Task: estimate the HSE06 + Boltzmann transport with a constant relaxation time result for MgAg2Cd [Fm-3m, no. 225] (relaxed using the r2SCAN functional) (remark: the same calculation in r2SCAN missed its lab check on Hall coefficients for a constant mean free path).
Answer: ordinary Hall coefficient for ωcτ ≪ 1 at 295 K (RH < 0 for electrons) 0.153 ×10⁻¹⁰ m³/C

Q: What does r2SCAN with spin–orbit coupling + Boltzmann transport with a constant relaxation time give for shandite Ni3Pb2S2 (relaxed using the r2SCAN functional) (remark: the same calculation in r2SCAN missed its lab check on Hall coefficients for a constant mean free path)?
A: The ordinary Hall coefficient for B ∥ a and ωcτ ≪ 1 at 295 K (RH < 0 for electrons) is -19.0 ×10⁻¹⁰ m³/C, the low-field ordinary Hall coeff. (295 K, B ∥ c, n-type negative) is -24.6 ×10⁻¹⁰ m³/C and the low-field ordinary Hall constant at 295 K, averaged over field directions (positive if hole-like) is -20.9 ×10⁻¹⁰ m³/C.

Q: What does PBEsol + Boltzmann transport with a constant relaxation time give for beta-Ca (relaxed using the r2SCAN functional) (remark: the same calculation in r2SCAN missed its lab check on Hall coefficients for a constant mean free path; the lattice has imaginary phonons at 295 K in one or more functionals)?
A: The ordinary Hall coefficient for ωcτ ≪ 1 at 295 K (RH < 0 for electrons) is 1.94 ×10⁻¹⁰ m³/C.

Task: estimate the LAK + Boltzmann transport with a constant relaxation time result for Ag2ScAl [Fm-3m, no. 225] (relaxed using the r2SCAN functional) (remark: the same calculation in r2SCAN missed its lab check on Hall coefficients for a constant mean free path).
Answer: ordinary Hall coefficient for ωcτ ≪ 1 at 295 K (RH < 0 for electrons) 0.032 ×10⁻¹⁰ m³/C

Task: estimate the r2SCAN + Boltzmann transport with a constant relaxation time result for TiNi2Cu [Pmmn, no. 59] (r2SCAN-optimized geometry with lattice parameters a < c < b) (remark: this method missed its lab check on Hall coefficients for a constant mean free path; so anisotropic that a polycrystal's value can lie far from the mean).
Answer: ordinary Hall coefficient for B ∥ a and ωcτ ≪ 1 at 295 K (RH < 0 for electrons) 3.57 ×10⁻¹⁰ m³/C, initial slope dρ_H/dB of the ordinary Hall resistivity for B ∥ b at 295 K (negative if electron-like) -0.454 ×10⁻¹⁰ m³/C, low-field ordinary Hall coeff. (295 K, B ∥ c, n-type negative) 0.736 ×10⁻¹⁰ m³/C and low-field ordinary Hall constant at 295 K, averaged over field directions (positive if hole-like) 1.28 ×10⁻¹⁰ m³/C

Task: estimate the r2SCAN with spin–orbit coupling + Boltzmann transport with a constant mean free path result for V2Al5Ge5 [Cmcm, no. 63] (r2SCAN-optimized geometry with lattice parameters a < c < b) (remark: the same calculation in r2SCAN missed its lab check; the mean Hall coefficient's sign depends on the scattering that is assumed).
Answer: ordinary Hall coefficient for B ∥ a and ωcτ ≪ 1 at 295 K (RH < 0 for electrons) 0.958 ×10⁻¹⁰ m³/C, initial slope dρ_H/dB of the ordinary Hall resistivity for B ∥ b at 295 K (negative if electron-like) -4.56 ×10⁻¹⁰ m³/C, low-field ordinary Hall coeff. (295 K, B ∥ c, n-type negative) 2.01 ×10⁻¹⁰ m³/C and low-field ordinary Hall constant at 295 K, averaged over field directions (positive if hole-like) -0.530 ×10⁻¹⁰ m³/C

Q: What does r2SCAN + Boltzmann transport with a constant mean free path give for pyrite-type RhSe2 (relaxed using the r2SCAN functional) (remark: this method missed its lab check)?
A: The ordinary Hall coefficient for ωcτ ≪ 1 at 295 K (RH < 0 for electrons) is -2.26 ×10⁻¹⁰ m³/C.

Q: What does PBEsol + Boltzmann transport with a constant mean free path give for TaNi2Te3 [P21/m, no. 11] (r2SCAN-optimized geometry with lattice parameters b < a < c) (remark: the same calculation in r2SCAN missed its lab check; without dispersion, so weakly bound layers or chains may lie too far apart; the mean Hall coefficient's sign depends on the scattering that is assumed; so anisotropic that a polycrystal's value can lie far from the mean)?
A: The low-field ordinary Hall constant at 295 K, averaged over field directions (positive if hole-like) is 3.18 ×10⁻¹⁰ m³/C.